Simulation summary

crystal & system & theory & remark & initial-state average ICOHP of the back bonds to Mo left unbroken, for surface Mo that gains 1 added Br neighbors [eV] & mean ICOHP of the intact Mo–Mo back bonds after modification, for surface Mo bonded to 1 added Br [eV] \\
\hline
Br-covered Mo(211) at a coverage of 6.2 Br atoms/nm², starting from the clean surface & 0.97 nm² cell & r2SCAN+rVV10 & from a provisional projection; r2SCAN+rVV10's magnetism here may be an artefact & -2.40 & -2.25 \\